{"compound": "CF2O adsorbed on Ir(100)", "method": "r2SCAN+rVV10//rev-vdW-DF2", "remark": "the same calculation in rev-vdW-DF2 missed its lab check", "surface binding energy of the adsorbate, E_b (negative if bound) [eV]": -0.89, "E_f (vs. H2O(g), CH4(g), HF(g), H2(g)) [eV]": 2.11}
{"compound": "ZrCl4 adsorbed on fluorinated bixbyite In2O3(111), with 10.1 F per nm²", "system": "coverage 0.56 per nm², intact", "method": "rev-vdW-DF2//r2SCAN+rVV10", "remark": "not checked against measurements; one of several forms of this termination; a bond of the surface opens", "adsorption energy, negative when adsorption is favourable [eV]": -1.89}
{"compound": "adsorbed H2O2 on Mo(110) with preadsorbed N(CH3)2 at 4.5 per nm²", "system": "lateral cell area: 1.12 nm²", "method": "optB88-vdW//rev-vdW-DF2", "remark": "the same calculation in rev-vdW-DF2 missed its lab check on clean surfaces", "surface binding energy of the adsorbate, E_b (negative if bound) [eV]": -0.40}
{"compound": "atomic F adsorbed on Ru(0001) precovered with 3.9 CN per nm²", "system": "1.02 nm² cell", "method": "optB88-vdW//rev-vdW-DF2", "remark": "the same calculation in rev-vdW-DF2 missed its lab check on clean surfaces", "surface binding energy of the adsorbate, E_b (negative if bound) [eV]": -4.01, "adsorption energy penalty vs. the clean surface (positive = weaker binding) [eV]": 0.25}
{"compound": "HCl(ads) on Ni2Al3(10-11) with Al termination", "method": "RPBE//rev-vdW-DF2", "remark": "the same calculation in rev-vdW-DF2 missed its lab check; some starts fell apart, so it may be short-lived", "surface binding energy of the adsorbate, E_b (negative if bound) [eV]": -0.01}
{"compound": "atomic Cl adsorbed on Al-terminated Al3Ta(110) precovered with 17.2 Al per nm²", "system": "lateral cell area: 1.4 nm²", "method": "RPBE//rev-vdW-DF2", "remark": "the same calculation in rev-vdW-DF2 missed its lab check on clean surfaces", "surface binding energy of the adsorbate, E_b (negative if bound) [eV]": -3.30, "adsorption energy penalty vs. the clean surface (positive = weaker binding) [eV]": 0.24}
{"compound": "BF3 on a suspended single layer of WSe2", "system": "molecularly adsorbed at 0.66 per nm²", "method": "r2SCAN+rVV10", "remark": "not checked against measurements", "adsorption energy, negative when adsorption is favourable [eV]": -0.25}
{"compound": "CH4* on Si-terminated NiSi2(111) precovered by CH3* at 5.2 nm⁻²", "system": "lateral cell area: 1.15 nm²", "method": "r2SCAN+rVV10//rev-vdW-DF2", "remark": "the same calculation in rev-vdW-DF2 missed its lab check on clean surfaces", "surface binding energy of the adsorbate, E_b (negative if bound) [eV]": -0.15, "adsorption energy penalty vs. the clean surface (positive = weaker binding) [eV]": -0.03}
{"compound": "Al(CH3)2Cl adsorbed on Al-terminated RuAl(100) precovered with 1.9 dmbd per nm²", "system": "1.61 nm² cell, dmbd: 2,3-dimethylbutadiene", "method": "r2SCAN+rVV10//rev-vdW-DF2", "remark": "the same calculation in rev-vdW-DF2 missed its lab check on clean surfaces", "surface binding energy of the adsorbate, E_b (negative if bound) [eV]": -1.81}
{"compound": "SiH3Cl on Ni-terminated δ-Ni2Si(100) (b < a < c setting) with 5.7 Cl nm⁻² preadsorbed", "system": "lateral cell area: 1.05 nm²", "method": "r2SCAN+rVV10//rev-vdW-DF2", "remark": "the same calculation in rev-vdW-DF2 missed its lab check on clean surfaces; the layer rearranges into a higher form than its reference, and a lower one may exist", "surface binding energy of the adsorbate, E_b (negative if bound) [eV]": -1.74}
{"compound": "Co(CH2CHCH2)(CO)3 on Co/Si-terminated CoSi(100) with 2.6 preadsorbed CH2CHCH2 per nm²", "system": "lateral cell area: 1.56 nm²", "method": "optB88-vdW//rev-vdW-DF2", "remark": "the same calculation in rev-vdW-DF2 missed its lab check on clean surfaces", "surface binding energy of the adsorbate, E_b (negative if bound) [eV]": -1.53}
{"compound": "SiH2I2 adsorbed on Ni/Si-terminated NiSi(111) precovered with 1.9 dmap per nm²", "system": "1.54 nm² cell, dmap: 1-dimethylamino-2-propoxide", "method": "r2SCAN+rVV10//rev-vdW-DF2", "remark": "the same calculation in rev-vdW-DF2 missed its lab check on clean surfaces; the layer has a lower arrangement that the search missed", "surface binding energy of the adsorbate, E_b (negative if bound) [eV]": -1.02}
{"compound": "AlI3 adsorbed on Al/Ni-terminated NiAl(110) precovered with 1.2 iPr-amd per nm²", "system": "1.64 nm² cell, iPr-amd: N,N'-diisopropylacetamidinate", "method": "rev-vdW-DF2", "remark": "this method missed its lab check on clean surfaces; a bond is so stretched that an adsorbate may be little more than its pieces; an adsorbed state may be short-lived; it may split as it lands", "surface binding energy of the adsorbate, E_b (negative if bound) [eV]": -1.87}
{"compound": "BF3 on the unhydroxylated, clean rutile SnO2(110) slab", "system": "molecularly adsorbed at 0.78 per nm²", "method": "HSE06-D3//r2SCAN+rVV10", "remark": "not checked against measurements; depends on the slab's thickness; at best metastable, as a reacted form is lower in r2SCAN+rVV10", "adsorption energy, negative when adsorption is favourable [eV]": -0.85}
{"compound": "Hf(NEtMe)4 adsorbed on bare bixbyite Y2O3(111)", "system": "molecularly adsorbed at 0.52 per nm²", "method": "RPBE-D3//r2SCAN+rVV10", "remark": "not checked against measurements", "adsorption energy, negative when adsorption is favourable [eV]": -2.74}
{"compound": "NO adsorbed on Cl-terminated Si(111), with one Cl on each top Si atom", "system": "molecularly adsorbed at 0.87 per nm²", "method": "RPBE-D3//r2SCAN+rVV10", "remark": "not checked against measurements; the gap nearly closes, so it's sensitive to the cell and method; at best metastable, as a reacted form is lower in r2SCAN+rVV10", "adsorption energy, negative when adsorption is favourable [eV]": -0.10}